Simulation summary

Calculations on a B1 MgO(100)/tetragonal CuAlS2(110) heterostructure with r2SCAN+rVV10 with HSE06 band edges yield a valence offset (film less substrate) of -1.18 eV and a conduction offset (film less substrate) of 2.38 eV.

With r2SCAN+rVV10 with HSE06 band edges, we obtain for P63/mmc SrIn2P2(10-10) on F-43m InP(110) a valence offset (film less substrate) of 1.44 eV and a conduction offset (film less substrate) of 1.06 eV.

Calculations on an orthorhombic InGaN2(100) [wurtzite (11-20)]/double perovskite Ca3WO6(001) heterostructure with r2SCAN+rVV10 with HSE06 band edges yield a valence offset (film less substrate) of 2.53 eV and a conduction offset (film less substrate) of -0.492 eV.

With r2SCAN+rVV10 with HSE06 band edges, we obtain for a cubic LuNiSb(110)/tetragonal SnO2(110) heterostructure a valence offset (film less substrate) of 3.48 eV and a conduction offset (film less substrate) of 0.969 eV.